tin cluster (n = 5) on a bare RuO₂(110) substrate (unreacted with the surface) was studied in GGA-PBEsol (remark: the same calculation in r2SCAN+rVV10 missed its lab check; the slab's magnetism may be an artefact), where its ΔE(upright or heaped − flat-lying) equals 1.36 eV.
The reaction H(surface) + HF(g) → F(surface) + H2(g) on Ge(100)(2×1)-H (one H atop each dimer atom) with 0.8 F per nm² substituted for H (1.28 nm² cell) was studied in RPBE//r2SCAN+rVV10 (remark: r2SCAN+rVV10 missed its lab check on metals), where its ΔEr averaged over coverage from 0 to this value equals -0.27 eV.
an uncharged 180° domain wall in an SnS-type monolayer of GeSe (at +2% strain along the armchair axis with the other axis held, started on a row with an upper metal, two walls per 6 cells) was studied in LDA (remark: not checked against measurements; the wall may be at a saddle, and functionals differ widely), where its DW energy EDW (negative if the striped state is preferred) equals 38.01 meV/Å and its peak polar displacement between the walls normalised to that of the uniformly polarised layer equals 0.40.
Within DD-RSH-CAM, a substitutional Sr impurity at the Al site in ordered Ga₀.₈₇₅Al₀.₁₂₅As (F4̄3m, #216) (an ordered alloy) (remark: may be too deep; this method missed its lab check on levels) is found to have a zero-phonon line (ZPL) for electron capture at q = 0 of 1.22 eV, a Franck–Condon relaxation energy on electron trapping by the 0 charge state of 0.25 eV, a mean phonon energy ħω for electron capture at q = 0 of 17 meV, a HR factor S, lower limit (e⁻ capture, charge state 0) of 14.3, a classical nonradiative multiphonon (NMP) barrier for electron capture in charge state 0 of 0.96 eV and a luminescence band maximum for radiative capture of an electron by the defect with charge 0 of 0.97 eV.
Within BEEF-vdW on rescaled rev-vdW-DF2 geometries, subsurface B interstitial at the Al-terminated Al₃Ti(110) surface (1.4 B atoms/nm², most stable site 2.15 to 5 Å deep) (remark: the same calculation in rev-vdW-DF2 missed its lab check on pure metals) is found to have an E_abs = E(host + B) − E(host) − [E(BH₃, gas) − 3/2 E(H₂, gas)] of -0.03 eV and an E_rel with respect to B_ads of -0.48 eV.
Within ωB97M-V//ωB97X-D3(BJ), the gas-phase dissociation Ru(CO)4(py)⁺ → Ru(CO)4 + pyridine⁺ (py: pyridine) (remark: not checked against measurements) is found to have a 0 K dissociation energy of 3.80 eV.
Within rev-vdW-DF2, the reaction (CH3)3CNH2* → (CH3)3CNH* + H* on Hf/N-terminated HfN(100) (remark: the barrier may be too low, as DFT didn't follow the whole path) is found to have a dTS(N-H), breaking bond of 1.47 Å, a ν‡ (magnitude of the imaginary frequency, fixed slab) of 999 cm-1, a Q_ads^TS (Bader, net) of -0.22 e and a ZPVE correction to the forward barrier height of -0.18 eV.
cubic diamond (Fd-3m) with 3.12% substitution of C by Bi (dopant density 5.5×10²¹ cm⁻³) (periodic array of neutral dopants, at the undoped r2SCAN lattice, no spin-orbit coupling) was studied in r²SCAN (remark: not checked against measurements; its carriers are neither clearly free nor bound), where its valence-band shift ΔEv relative to the undoped crystal, aligned at the host cores equals 0.548 eV, its Bloch character retained by the valence band edge equals 64 % and its proportion of the VBM wavefunction residing on Bi equals 15 %.